At the HSE06 on r²SCAN+rVV10 geometries level, an SnS-type monolayer of Si₂STe (Si and S above, Si and Te below) (coherent polarization reversal at fixed lattice) (remark: not checked against measurements; not at this method's own saddle) shows a switching barrier of 611.70 meV per 4-atom cell.